DFT results

gas-phase abstraction reaction between Rh(EtCp)(CO)2 and OH yielding Rh(cyclo[C(CHCH$_3$)CHCHCHCH])(CO)$_2$ plus H$_2$O by ωB97X-D3(BJ) => Hirshfeld atomic charge of rhodium in product 1 0.21 e, d(O–H) of the new bond in the second product 0.96 Å, MBO of the newly formed O–H bond in product 2 1.00, Hirshfeld charge on O in the second product -0.33 e